Compound; Space group; System; Method; Relaxation-induced lowering of the step energy E_step per repeat unit along the edge [meV]; Number of extra broken bonds per step period relative to the terraces (2.94 Å cutoff); Periodicity L along the step direction [Å]; Ledge height [Å]
nickel; Fm-3m, No. 225; close-packed A-step edge (square microfacet) on the (111) face, obtained from the unreconstructed stepped (112) surface with single-layer steps and 5.7 Å terraces; DFT-PBEsol; 47; 2; 2.45; 2.00